[r2SCAN] C on O's site with added F near the interface of amorphous SiO2 on amorphous InGaZnO4 (model 2), at a depth of 2.0 Å in amorphous InGaZnO4 from interface 1 (remark: one site in one model; a metastable level in HSE06; the glass itself may hold the carrier; includes a wider rearrangement of the stack; the same calculation in HSE06 missed its lab check): (+2/+1) charge transition level above the a-InGaZnO4 VBM = 1.20 eV
[r2SCAN + Boltzmann transport with a constant relaxation time] Lu2 Ni3 Si5 (Ibam, orthorhombic), r2SCAN-optimized geometry with lattice parameters c < a < b (remark: this method missed its lab check on Hall coefficients for a constant mean free path): ordinary low-field Hall coefficient RH for B ∥ a at 295 K (negative for electrons) = 10.1 ×10⁻¹⁰ m³/C, low-field Hall coefficient R0 for H ∥ b at T = 295 K = 9.34 ×10⁻¹⁰ m³/C, ordinary Hall resistivity per unit field ρH/B at 295 K for weak B along c (negative for electron-like conduction) = 13.7 ×10⁻¹⁰ m³/C, direction-averaged ordinary low-field Hall coefficient RH at 295 K (negative for electrons) = 11.0 ×10⁻¹⁰ m³/C
[PBE0-D3(BJ)//ωB97X-D3(BJ)] gaseous RuO3, name: ruthenium trioxide: IP_vert = 11.04 eV
[HSE06] m-ZrO2(001)/a-SiO2 heterostructure, Zr atom (bonded to 7 O at 1.95 to 2.68 Å; 0.6 Å into the monoclinic ZrO2 from the interface) in a stack (remark: one small model of the interface): ground-state IAO charge of Zr = 1.69 e
[DD-PBE0 on r2SCAN+rVV10 geometries] perovskite-type CaTiO3 with 1 Ca atom and 1 O atom removed from a cell of 8 formula units, relaxed to zero stress, lowest-energy configuration sampled, SG P1 (remark: not checked against measurements; functionals give different space groups): calculated bandgap energy = 4.10 eV
[HSE06] V_O near the a-Al2O3/a-In3GaZn2O8 interface, layer: amorphous In3GaZn2O8, distance from interface 2: 5.2 Å, bonded atoms: 2 In + 2 Zn, Fermi level: VBM of a-In3GaZn2O8, reference: O2 molecules (remark: one site in one model; a lower structure may be missing; not checked against measurements): formation energy of the +2 charge state = -1.37 eV
[scalar-relativistic PBE0] two-atom system of uncharged Zn and Ir in free space, energies in the center-of-mass system, classical scattering by the repulsive branch of the lowest state identified (remark: not checked against measurements): σm at 100 eV = 4.44 Å², σm at 300 eV = 2.86 Å², σm at 1000 eV = 1.64 Å², σm at 3000 eV = 0.929 Å²
[rev-vdW-DF2] the reaction Ti(N(CH3)2)* → Ti* + N(CH3)2* on Si/Ti-terminated Ti5Si3(0001) (remark: the program warned about an electronic state): TS Ti···N distance (bond cleavage) = 3.44 Å, ν‡ (magnitude of the imaginary frequency, fixed slab) = 44 cm^-1, net Bader charge of the adsorbate at the transition state = 0.33 e, ΔZPE‡ (forward) = 0.02 eV
[PBEsol ΔSCF on r2SCAN+rVV10 geometries] bare Si(100) p(2×2) surface with tilted dimers, Si atom (in C3H9Si; bonded to 3 C, and to Si of the surface) of reacted SiMe3F (split into C3H9Si (on Si) and F (on Si)), adsorbed at a surface density of 0.85 × 10¹⁴ per cm² (remark: not checked against measurements; other products may be lower): core-level Si 2p3/2 binding-energy shift (relative to Si bonded to F and 3 C in gaseous SiMe3F) = -2.20 eV
[r2SCAN] a-InGaZnO4 (cooling rate 270 K/ps), Zn atom (bonded to 5 O at 1.97 to 2.43 Å), pristine, quenched model 7 (remark: such values missed their lab check; a learned potential made the glass): ⁶⁷Zn NMR quadrupolar coupling parameter C_Q = 19.0 MHz, EFG asymmetry parameter η = 0.77
[LDA on r2SCAN geometries] gallium nitride (P63mc, hexagonal), IDB* configuration of the (10-10) inversion domain boundary, in-plane biaxial strain of +2% (positive = tensile) (remark: not checked against measurements): fault energy per unit area = 264 mJ/m²
[ωB97M-V//ωB97X-D3(BJ)] electron-impact cracking of ZrF(OH) gas to ZrF⁺ + OH + 2e⁻ (remark: not checked against measurements; a ground state's spin is unsure): thermodynamic threshold energy at 0 K = 12.16 eV
[transition-state theory on r2SCAN+rVV10] amorphous Si2N2O with surface coverages of 1.7 nm⁻² for NH2, 3.4 nm⁻² for OH and 3.4 nm⁻² for NH, reaction N-H* + SiH4 → N-SiH3* + H2, 1.18 nm² surface unit cell, gas-phase pressure of 10 Pa (remark: this method missed its lab check on sticking probabilities; its edge-sharing tetrahedra may be unusually reactive; one patch of a glass that a learned potential made; the slab has a lower form; with estimated vibrations): base-10 logarithm of the per-site net rate in s⁻¹ at 150 °C, assuming no competing reactions = -13.8, base-10 logarithm of the per-site net rate in s⁻¹ at 250 °C, assuming no competing reactions = -11.1, base-10 logarithm of the per-site net rate in s⁻¹ at 350 °C, assuming no competing reactions = -9.2, base-10 logarithm of the per-site net rate in s⁻¹ at 450 °C, assuming no competing reactions = -7.8
[r2SCAN] a-InGaZnO (In:Ga:Zn = 2:1:1), In atom (neighbours O at 2.01, 2.10, 2.16, 2.32 and 2.45 Å; nearest metal In at 3.08 Å), pristine, quenched model 3 (remark: not checked against measurements; a learned potential made the glass): initial-state chemical shift of the In 1s binding energy from its mean in the defect-free film = 0.76 eV
[B2GP-PLYP-D3(BJ)//ωB97X-D3(BJ)] gaseous W(OH), name: hydroxotungsten (remark: not checked against measurements): vertical electron detachment energy of the anion = 1.09 eV
[rev-vdW-DF2//r2SCAN+rVV10] bare Ru(0001) surface, reaction [C5H14NSi]* + CoCp(CO)2 → C5H5* + [C5H14NSi]Co(CO)2* (CoCp(CO)2 = dicarbonyl(cyclopentadienyl)cobalt) at a full inhibitor layer of (dimethylamino)trimethylsilane (bound by SiMe3(NMe2) → SiC5H14N* + ½ H2; 1.9 per nm²), supercell area of 1.57 nm² (remark: not checked against measurements): reaction energy with the products still adsorbed, referenced to the separated reactants = 0.56 eV
[r2SCAN] zinc-blende aluminum phosphide (F-43m, cubic), Ru interstitial: net atomic charge of Ru from Bader analysis, defect charge state +2 = -0.23 e, net atomic charge of Ru from Bader analysis, defect charge state +1 = -0.41 e, net atomic charge of Ru from Bader analysis, defect charge state 0 = -0.58 e, net atomic charge of Ru from Bader analysis, defect charge state -2 = -1.01 e
[ωB97M-V//r2SCAN+rVV10] amorphous Si3N4 with 4.3 NH2 and 4.3 NH per nm², carrying the product of N-H* + Mo(NMe2)4 → N-Mo(NMe2)3* + HNMe2, H2 adsorbed, supercell area of 1.16 nm² (remark: not checked against measurements; one patch of a glass that a learned potential made; the reference surface relaxed to a lower form; the slab has a lower form): molecular ΔE_ads (negative for binding) = 0.05 eV
[scalar-relativistic ωB97M-V] an isolated pair of neutral Sc and Pb atoms, lowest electronic state found, relative to the separate atoms (remark: not checked against measurements; lacks spin-orbit coupling, which matters here): interatomic potential energy U(r) at r = 1.6 Å = 18.91 eV, interatomic potential energy U(r) at r = 1.8 Å = 8.189 eV, interatomic potential energy U(r) at r = 2 Å = 3.189 eV, interatomic potential energy U(r) at r = 2.2 Å = 0.912 eV, interatomic potential energy U(r) at r = 2.4 Å = -0.463 eV, interatomic potential energy U(r) at r = 2.6 Å = -1.086 eV
[ωB97X-D3(BJ)] SiH3N(CH3)2 + SiH2I2 → SiH3I + SiH2IN(CH3)2 (gas-phase ligand exchange): S(products) − S(reactants) at 298 K and 1 bar = -10.6 J/(mol K), ΔZPVE from reactants to products = 1.0 kJ mol⁻¹
[transition-state theory on rev-vdW-DF2//r2SCAN+rVV10] clean C54-TiSi2(001) surface, reaction Hacac → C5H7O2* + H* (by C-H scission, with further changes of bonds; Hacac = acetylacetone (enol)), 1.57 nm² surface unit cell, gas-phase pressure of 10 Pa (remark: this method missed its lab check on sticking probabilities; the slab has a lower form; with estimated vibrations): log10 of the rate constant from the adsorbed state in s⁻¹ at 250 °C = -0.3
[r2SCAN] amorphous Ga2O3, O atom (bonded to 3 Ga; 2.73 Å from the defect) at an O vacancy (charge +2; the missing O was bonded to 3 Ga; nearest metals Ga at 1.9 Å, Ga at 2.0 Å, Ga at 2.1 Å, Ga at 2.7 Å and Ga at 2.9 Å) (remark: such values missed their lab check; a learned potential made the glass): ¹⁷O quadrupole coupling constant (C_Q) = 6.64 MHz, EFG asymmetry parameter η = 0.22
[PBE0-D3(BJ)//ωB97X-D3(BJ)] the gas-phase dissociative ionization e⁻ + CF3CHF → C2HF3 + F⁺ + 2 e⁻, parent molecule: 1,2,2,2-tetrafluoroethyl radical (remark: not checked against measurements): thermodynamic threshold energy at 0 K = 20.37 eV
[r2SCAN + Boltzmann transport with a constant relaxation time] L21 Ni2ZrAl, r2SCAN-relaxed structure (remark: this method missed its lab check on Hall coefficients for a constant mean free path; the lattice has imaginary phonons at 295 K in one or more functionals): ordinary RH (295 K, B → 0) = 0.255 ×10⁻¹⁰ m³/C
[r2SCAN on HSE06 geometries] 4H-silicon carbide, B-O pair (B_C–O_i), 4H polytype, charge +2, spin 1/2, on the quasi-cubic site of C, about Cs symmetry, nucleus: Si with 4 C at 1.88 to 1.90 Å, 2.91 Å from the atom with the most spin (remark: the isotropic part lacks core polarization): isotropic hyperfine interaction with the ²⁹Si nucleus = 5.59 MHz, b(²⁹Si) (A∥ = a + 2b) = -2.25 MHz
[HSE06] h-boron nitride, In atom occupying a B lattice site: r_min(In–N), charge state q = +1 = 2.00 Å, off-center displacement of In (charge state +1) = 1.25 Å, r_min(In–N), charge state q = 0 = 1.97 Å, off-center displacement of In (charge state 0) = 1.23 Å, r_min(In–N), charge state q = -2 = 2.09 Å, off-center displacement of In (charge state -2) = 1.03 Å
[PBEsol on rescaled r2SCAN geometries] copper dialuminide (I4/mcm, tetragonal), helium trapped by the aluminum vacancy, He coordinated by 9 Al and 4 Cu (remark: not checked against measurements): Eb of interstitial He to the vacancy (no ZPE, Eb > 0 for attraction) = 1.42 eV, energy released when the vacancy captures an interstitial He atom (positive if exothermic, with r²SCAN zero-point correction) = 1.42 eV
[HSE06 on r2SCAN+rVV10 geometries] substrate-free Hf0.5Zr0.5O2 film 5 cation layers thick, cut parallel to the (001) plane of the tetragonal P42/nmc crystal, hkl relative to a 3.6 Å × 3.6 Å × 5.2 Å cell, alternating Hf and Zr cation planes, unpassivated (remark: not checked against measurements; the k-mesh can miss a band edge): ionization energy averaged over both surfaces = 8.34 eV, EA (average of both surfaces) = 3.16 eV, calculated bandgap energy (counting any surface states) = 5.19 eV
[optB88-vdW//rev-vdW-DF2] Ti(C2H5)F3(a) + H(a) → TiF3(a) + C2H6(a) on Al3Ti(110) (Al-terminated) (remark: the same calculation in rev-vdW-DF2 missed its lab check): Ea relative to separately adsorbed reactants = 0.75 eV
[transition-state theory on r2SCAN+rVV10] amorphous silicon oxycarbide with 9% C and no H (modelled as Si42C10O64), one H2O molecule, at one cell's bottleneck, in a ring of 14 Si, 2 C and 12 O atoms, centred 2.95 Å from the nearest atom of the undisturbed glass, closest contact H to O 2.17 Å (remark: not checked against measurements; the glass is a bond-switching model; may hold only below about 10^1 Pa; for the intact gas, which may also react with the glass; uncertain by an order of magnitude or more; a real film may be far more permeable): decadic logarithm of the gas permeability coefficient in mol·m⁻¹·s⁻¹·Pa⁻¹ for that cell at infinite dilution and 25 °C = -10.5
[r2SCAN with HSE06 band edges] CuAu-ordered Ga0.5Al0.5As (P-4m2, tetragonal), Li interstitial, ordered alloy, at the chemical-potential limit that minimizes the defect formation energy, μ_Li = -0.87 eV referenced to the element (remark: a lower state may be missing; not checked against measurements): energy of formation for net charge +1 with the electron chemical potential at the VBM = -0.47 eV, defect formation energy at mid-gap = 0.46 eV
[rev-vdW-DF2] C6* ring-to-chain transformation on the (110) surface of molybdenum, chain-C6: a chain of bare carbon atoms, ring-C6: a ring of bare carbon atoms (remark: not checked against measurements): reaction energy with each species adsorbed separately = -1.12 eV